First-principles data

bare GaN(10-10) surface, surface N atom (bonded to 3 Ga, and to Si of the adsorbate; 0.2 Å above the adsorbate-free surface's top heavy atom) beside the adsorbed product of the step SiMe3(NMe2) → SiMe3* + NMe2*, 1.01 nm⁻² coverage by r²SCAN+rVV10 (remark: the product may have lower forms) => distance from N to its nearest bonded Ga neighbour 1.98 Å, maximum N–Ga bond length 2.02 Å, bond length between surface N and adsorbate Si 1.80 Å